Compound & Space group & System & Theory & Energy difference ΔE with respect to the unstrained lattice [meV/atom] & Mean in-plane stress σ_∥ (positive = tensile) [GPa] \\
\hline
WS2 & P63/mmc & +3.6% biaxial strain in the (0001) plane & PBE+D3(BJ) & 39.23 & 9.576 \\